Calculated properties

Compound; Space group; Case; Theory; Remark; Result
strontium gallium oxide (Sr3Ga2O6); #148; -; HSE06; -; "theoretical minimum vertical gap between the valence and conduction bands 4.47 eV; ρ_calc 4.63 g/cc; decomposition energy ΔE_d (compound minus competing phases) 45 meV atom⁻¹"
M'-LuTaO4; -; -; HSE06; -; "theoretical minimum vertical gap between the valence and conduction bands 6.10 eV; theoretical energy gap including spin-orbit interaction 5.72 eV"
beta-Ag3VO4; -; -; HSE06; -; theoretical minimum vertical gap between the valence and conduction bands 2.32 eV
Ba3Al2O6; I4/mmm; -; HSE06; -; theoretical minimum vertical gap between the valence and conduction bands 3.06 eV
GeSiON2; #8; -; HSE06; -; "theoretical minimum vertical gap between the valence and conduction bands 5.26 eV; theoretical energy gap including spin-orbit interaction 5.26 eV"
BiAsSe3; #160; -; HSE06; -; theoretical minimum vertical gap between the valence and conduction bands 0.77 eV
Ag2SnTe2Se; Cmc21; -; HSE06; -; "theoretical minimum vertical gap between the valence and conduction bands 0.54 eV; theoretical energy gap including spin-orbit interaction 0.37 eV"
strontium erbium oxide (SrEr2O4); #62; -; HSE06; 4f levels left out; "theoretical minimum vertical gap between the valence and conduction bands 5.33 eV; theoretical energy gap including spin-orbit interaction 5.31 eV"
PS; #60; -; HSE06; -; theoretical minimum vertical gap between the valence and conduction bands 2.07 eV
gold scandium oxide (AuSc3O6); #2; -; HSE06; -; theoretical minimum vertical gap between the valence and conduction bands 3.62 eV
magnesium chromium oxide (MgCrO4); #12; -; HSE06; -; theoretical minimum vertical gap between the valence and conduction bands 3.77 eV
AgCdInS3; C222; -; r²SCAN+rVV10; -; theoretical minimum vertical gap between the valence and conduction bands 0.83 eV
cesium barium chloride (Cs4BaCl6); #167; -; HSE06; -; theoretical minimum vertical gap between the valence and conduction bands 6.26 eV
magnesium mercury telluride (Mg2HgTe3); #36; -; HSE06; -; theoretical minimum vertical gap between the valence and conduction bands 2.13 eV
YSbSe3; #11; -; HSE06; -; "theoretical minimum vertical gap between the valence and conduction bands 1.75 eV; theoretical energy gap including spin-orbit interaction 1.27 eV"
Ag2MgSiS4; #7; -; HSE06; -; theoretical minimum vertical gap between the valence and conduction bands 3.30 eV
Ba3In2O5Te; #51; without spin polarization; r2SCAN; -; theoretical minimum vertical gap between the valence and conduction bands 0.25 eV
Ba4In2Te2S5; #127; -; HSE06; -; "theoretical minimum vertical gap between the valence and conduction bands 2.94 eV; theoretical energy gap including spin-orbit interaction 2.75 eV"
Na3BrCl2; #164; -; HSE06; -; theoretical minimum vertical gap between the valence and conduction bands 5.53 eV
TlNbTeO6; #46; -; HSE06; -; "theoretical minimum vertical gap between the valence and conduction bands 4.41 eV; theoretical energy gap including spin-orbit interaction 4.14 eV"
LaTiSbO6; #149; -; HSE06; -; "theoretical minimum vertical gap between the valence and conduction bands 4.83 eV; theoretical energy gap including spin-orbit interaction 4.68 eV"
Zn2GaO2N; #36; -; HSE06+D3; -; "theoretical minimum vertical gap between the valence and conduction bands 2.70 eV; theoretical energy gap including spin-orbit interaction 2.69 eV; ρ_calc 5.92 g/cc; decomposition energy ΔE_d (compound minus competing phases) 20 meV atom⁻¹"
CdIn2GeN4; #121; -; HSE06; -; theoretical minimum vertical gap between the valence and conduction bands 1.19 eV
Cu2HgGeTe2Se2; C2; -; HSE06; -; theoretical minimum vertical gap between the valence and conduction bands 0.42 eV